DFT results

r2SCAN run on Sc3AuGa5 in P-62m, No. 189 finished: CIE L* = 79, a* coordinate in CIELAB color space = 2, CIE b* = -1, CIELAB chroma = 2
r2SCAN run on NdPt2Ge2 in I4/mmm finished: CIE L* = 73, a* coordinate in CIELAB color space = 1, CIE b* = 6, CIELAB chroma = 6
r2SCAN run on MgIrGa in I2_12_12_1, No. 24 finished: CIE L* = 77, a* coordinate in CIELAB color space = 1, CIE b* = 4, CIELAB chroma = 5
r2SCAN run on Mg6Pd5Pt in Cmmm, No. 65 finished: CIE L* = 84, a* coordinate in CIELAB color space = 0.00, CIE b* = 9, CIELAB chroma = 9
r2SCAN run on Sc5HfGa6 in Immm finished: CIE L* = 81, a* coordinate in CIELAB color space = 1, CIE b* = 2, CIELAB chroma = 2
r2SCAN run on ScIr2Ga4 in R-3m, No. 166 finished: CIE L* = 72, a* coordinate in CIELAB color space = 2, CIE b* = -6, CIELAB chroma = 6
r2SCAN run on Pd6AlGe in P4/mmm, No. 123 finished: CIE L* = 85, a* coordinate in CIELAB color space = -4, CIE b* = 0.00, CIELAB chroma = 4
r2SCAN run on ScGa in P4/mmm, No. 123 finished: CIE L* = 75, a* coordinate in CIELAB color space = 0.00, CIE b* = -5, CIELAB chroma = 5
r2SCAN run on LaPt2GeSi in P4/nmm finished: CIE L* = 73, a* coordinate in CIELAB color space = 8, CIE b* = 0.00, CIELAB chroma = 8
r2SCAN run on La3Ru2Ge7 in Cmmm, No. 65 finished: CIE L* = 77, a* coordinate in CIELAB color space = -2, CIE b* = 2, CIELAB chroma = 2
r2SCAN run on Mg6Zn2Al in Immm, No. 71 finished: CIE L* = 94, a* coordinate in CIELAB color space = 0.00, CIE b* = 0.00, CIELAB chroma = 0.00
r2SCAN run on Y2ScZn3 in P4/mmm, No. 123 finished: CIE L* = 76, a* coordinate in CIELAB color space = -1, CIE b* = 2, CIELAB chroma = 2